Simulation summary

crystal, case, theory, remark, initial-state Zn 1s binding-energy shift (relative to its element's mean in the defect-free film) [eV], initial-state Zn 1s binding-energy shift (relative to the same atom without the defect) [eV]
amorphous phase of InGaZnO4 (3 K/ps quench), "Zn atom (bonded to 4 O; 2.43 Å from the defect) at interstitial H (charge -1; as a hydroxyl; nearest metals Zn at 2.4 Å, Ga at 2.5 Å, In at 2.6 Å, In at 2.7 Å and Zn at 3.0 Å)", r²SCAN, "not checked against measurements; a learned potential made the glass; it may ionize in a larger cell; metals trap two of the electrons, and in HSE06 such forms are almost never as stable as charge +1; includes a lasting rearrangement of the glass; without the cell's charged background, about 0.2 eV higher per unit of positive charge; with the core hole its sign may differ", 0.53, 0.34
amorphous In-Ga-Zn oxide (In:Ga:Zn = 1:1:4), "Zn atom (bonded to 4 O; 3.28 Å from the defect) at an O vacancy (charge 0; the missing O was bonded to 1 In, 1 Ga and 1 Zn; nearest metals In at 1.9 Å, Zn at 2.0 Å, Ga at 2.0 Å, Zn at 3.2 Å and Zn at 3.3 Å)", r²SCAN, not checked against measurements; a learned potential made the glass; it may ionize in a larger cell; with the core hole its sign may differ, 0.10, 0.08
In-Zn-O in the amorphous phase (In:Zn at. ratio 1:3), "Zn atom (bonded to 4 O; 2.77 Å from the defect) at an O vacancy holding two H (charge 0; as two H on metals; the missing O was bonded to 2 In and 2 Zn; nearest metals Zn at 1.9 Å, Zn at 2.3 Å, In at 2.4 Å, In at 2.6 Å and Zn at 2.7 Å)", r²SCAN, not checked against measurements; a learned potential made the glass; includes a lasting rearrangement of the glass; with the core hole its sign may differ, -0.21, 0.00